Computed values

| Crystal | System | Functional | Remark | Infrared intensity per cell for polarization perpendicular to the surface [km/mol] |
|---|---|---|---|---|
| clean Si(001)-2×1 | band of the Si-H stretch of SiH bonded to three Si (one mode per cell) at the reacting site after the step NH3(g) → NH2* + H* (at the two atoms of one dimer (bare Si and bare Si)), 2.4 nm² cell | rev-vdW-DF2 | not checked against measurements; the product may have lower forms | 17 |
| a-SiO$_{2}$ (4.1 OH/nm²) | band of the bend of OH bonded to Si (mixed with the Si-O stretch of OH bonded to Si; motion of the slab's own bonds; the higher in wavenumber of 2 such; one mode per cell) at the reacting site before the step O-H* + Si2Cl6 → O-Si(SiCl3)Cl2* + HCl (SiCl3 = trichlorosilyl), cell covering 1.5 square nanometres | GGA-PBEsol | not checked against measurements; one small patch, and a learned potential made the glass; less sure, as it couples to atoms that were held | 76 |